DFT results

Formula & System & Method & Remark & Result \\
\hline
amorphous gallium zinc oxide with an atomic Ga:Zn ratio of 1:1 & H that isn't a hydroxyl's at an O vacancy holding one H (charge 0; with one electron trapped on metals) & HSE06 on r2SCAN geometries & not checked against measurements; a learned potential made the glass; such forms are almost never the stable ones; some sites may ionize in a larger cell & ⟨a_iso(¹H)⟩ over 19 sites 54 MHz; A_iso(¹H) (min. of 19 sites) 3 MHz; highest isotropic hyperfine constant a_iso of ¹H across 19 sites 253 MHz; spread (1 s.d.) of the isotropic hyperfine constant a_iso of ¹H among 19 sites 65 MHz; isotropic ¹H hyperfine coupling (mean over the 4 sites where it's bonded to 2 Ga) 84 MHz; isotropic ¹H hyperfine coupling (mean over the 9 sites where it's bonded to 1 Ga and 1 Zn) 62 MHz \\
low-density non-crystalline InGaZnO4 (mass density 4.75 g/cm³) & H atom (neighbours Ga at 1.82 Å (which has 3 O); nearest O at 2.50 and 2.68 Å; H at 0.884 Å) at an O vacancy holding two H (charge +1; as H2; the missing O was bonded to 2 In, 1 Ga and 1 Zn; nearest metals Zn at 2.2 Å, Ga at 2.3 Å, In at 2.6 Å, In at 2.6 Å and Ga at 3.2 Å) & LAK on r2SCAN geometries & not checked against measurements; a learned potential made the glass; this form is never the stable one in HSE06 & A_iso(¹H) 55 MHz; smallest-magnitude eigenvalue of the ¹H hyperfine matrix 33.0 MHz; principal ¹H hyperfine coupling constant of intermediate magnitude 34.0 MHz; A_max(¹H) (hyperfine principal value of largest magnitude) 99.0 MHz \\